Simulation summary

We ran r²SCAN on P-doped Σ11 (113)[1-10] symmetric tilt grain boundary in fcc Rh (substituting on the most open Rh site, one solute atom per 0.84 nm²) (remark: this method missed its lab check) and found that its segregation energy from a substitutional site in bulk Rh (negative if bound) is -0.03 eV.